Ir1 Si1 (Pnma, orthorhombic), In substitutional on Ir, rich limits set by the pure elements or spontaneous vacancies, ignoring other compounds | optB86b-vdW on r2SCAN geometries (remark: not checked against measurements) | dissolution energy of In from bulk In (Ir-rich): 1.72 eV | dissolution energy of In from bulk In (Si-rich): 0.42 eV